DFT results

When alpha-cristobalite SiO2 (P41212, no. 92) is calculated with non-SCC DFTB (tight binding), the lowest ω_opt(Γ) (< 0 if imaginary) is 35.43 cm-1.
When Al2RuCo (P4/mmm, no. 123) (+3% uniaxial strain along [001], other dimensions held) is calculated with GGA-PBEsol, the lowest ω_opt(Γ) (< 0 if imaginary) is 172.3 cm-1.
We ran MACE-MPA-0 (machine-learned potential) on NaCaSb (P4/nmm) and found that its lowest ω_opt(Γ) (< 0 if imaginary) is -38.92 cm-1.
We ran PET-MAD-S 1.6 (machine-learned potential) on Sn6SrBa (Fm-3m, no. 225) and found that its lowest ω_opt(Γ) (< 0 if imaginary) is -81.89 cm-1.
When TiSi (Cmmm, no. 65) (-1% uniaxial strain along [001]) is calculated with PET-OMAD-S (machine-learned potential), the lowest ω_opt(Γ) (< 0 if imaginary) is 188.6 cm-1.
We ran GGA-PBEsol on CuCaP (P63/mmc, no. 194) (+3% uniaxial strain along [0001], other dimensions held) and found that its lowest ω_opt(Γ) (< 0 if imaginary) is 93.79 cm-1.
When NbTaO4 (Pmmm, no. 47) is calculated with MACE-MPA-0 (machine-learned potential), the lowest ω_opt(Γ) (< 0 if imaginary) is 50.21 cm-1.
We ran GGA-PBEsol on CaZn2P2 (P-3m1) (-3% uniaxial strain along [0001]) and found that its lowest ω_opt(Γ) (< 0 if imaginary) is 93.24 cm-1.
When KBiSn2O6 (C2/m) is calculated with GGA-PBE, the lowest ω_opt(Γ) (< 0 if imaginary) is -48.67 cm-1.
When Zr2AlKO6 (P4/mmm, no. 123) is calculated with MACE-MPA-0 (machine-learned potential), the lowest ω_opt(Γ) (< 0 if imaginary) is -321.5 cm-1.
We ran PET-OMat-S (machine-learned potential) on GaRu3C (Pm-3m) (on the lattice of ZrRu3C) and found that its lowest ω_opt(Γ) (< 0 if imaginary) is -46.20 cm-1.
When WC-type NbN (P-6m2) (+1% uniaxial strain along [0001]) is calculated with GGA-PBE, the lowest ω_opt(Γ) (< 0 if imaginary) is 502.7 cm-1.
When CdCuS2 (P-4m2, no. 115) is calculated with GGA-PBE, the lowest ω_opt(Γ) (< 0 if imaginary) is 71.18 cm-1.
Experiment gives unstrained BP (zinc-blende, F-43m) an electronic permittivity of 8.2. We ran PBE+D3(BJ) on cubic BP (-1% uniaxial strain along [111]) and found that its lowest ω_opt(Γ) (< 0 if imaginary) is 824.2 cm-1 and its average ε∞ is 9.183.
We ran GGA-PBEsol on Mg3SeTe2 (P3m1, no. 156) (+0.5% biaxial strain in the (0001) plane) and found that its lowest ω_opt(Γ) (< 0 if imaginary) is 33.12 cm-1, its average ε∞ is 5.390 and its n∞ (orientational average) is 2.322.
When Ge3Si (P3m1, no. 156) (-1.5% uniaxial strain along [0001]) is calculated with GFN1-xTB (tight binding), the lowest ω_opt(Γ) (< 0 if imaginary) is 52.23 cm-1.
We ran MACE-MPA-0 (machine-learned potential) on HgCdPCl (Pmm2, no. 25) (-1.2% biaxial strain in the (010) plane) and found that its lowest ω_opt(Γ) (< 0 if imaginary) is 46.68 cm-1.
We ran GGA-PBEsol on Al4YN5 (I4/m, no. 87) and found that its lowest ω_opt(Γ) (< 0 if imaginary) is -150.3 cm-1, its average ε∞ is 6.380, its n∞ (orientational average) is 2.526 and its extraordinary minus ordinary refractive index is 0.028.
When AlBNAs (R3m, no. 160) is calculated with GGA-PBEsol, the lowest ω_opt(Γ) (< 0 if imaginary) is 150.9 cm-1.
We ran GGA-PBEsol on InAlYN3 (P3m1, no. 156) and found that its lowest ω_opt(Γ) (< 0 if imaginary) is 105.6 cm-1, its average ε∞ is 8.358 and its n∞ (orientational average) is 2.891.
We ran PET-OMAD-S (machine-learned potential) on AgCu (P4/mmm) and found that its lowest ω_opt(Γ) (< 0 if imaginary) is 152.8 cm-1.
When SnAgAu4La2 (R-3m, no. 166) is calculated with GGA-PBE, the lowest ω_opt(Γ) (< 0 if imaginary) is 40.27 cm-1.
When ZnHgSe2 (R-3m, no. 166) is calculated with PET-MAD-S 1.6 (machine-learned potential), the lowest ω_opt(Γ) (< 0 if imaginary) is -73.94 cm-1.
We ran MACE-MPA-0+D3(BJ) (machine-learned potential) on anti-La2O3-type Mg3Sb2 (-1.5% biaxial strain in the (0001) plane) and found that its lowest ω_opt(Γ) (< 0 if imaginary) is 72.43 cm-1.
We ran r2SCAN+rVV10 on CrF2 (P21/c, no. 14) (-1.2% biaxial strain in the (100) plane) and found that its lowest ω_opt(Γ) (< 0 if imaginary) is 71.28 cm-1.
When GeSi3 (P3m1, no. 156) (-0.8% uniaxial strain along [0001]) is calculated with MACE-MPA-0 (machine-learned potential), the lowest ω_opt(Γ) (< 0 if imaginary) is 115.2 cm-1.
We ran GGA-PBEsol on 4H-GeC (P63mc) (-1% biaxial strain in the (0001) plane) and found that its lowest ω_opt(Γ) (< 0 if imaginary) is 117.2 cm-1.
When ZnMgO2 (P3m1, no. 156) (+2.4% uniaxial strain along [0001]) is calculated with GGA-PBE, the lowest ω_opt(Γ) (< 0 if imaginary) is 126.6 cm-1 and the average ε∞ is 3.777.
We ran PBE+D3 on BaCu2S2 (I4/mmm) (+1% uniaxial strain along [100]) and found that its lowest ω_opt(Γ) (< 0 if imaginary) is 75.92 cm-1.
When B20 CoSi (P213) is calculated with GGA-PBEsol, the lowest ω_opt(Γ) (< 0 if imaginary) is 202.9 cm-1.
When Sb2Te3 (R-3m, no. 166) (+2% biaxial strain in the (0001) plane) is calculated with CHGNet 0.3.0+D3(BJ) (machine-learned potential), the lowest ω_opt(Γ) (< 0 if imaginary) is 19.43 cm-1.
When GaBAsP (R3m, no. 160) (+1.5% uniaxial strain along [1-100]) is calculated with DFT-LDA, the lowest ω_opt(Γ) (< 0 if imaginary) is 99.89 cm-1.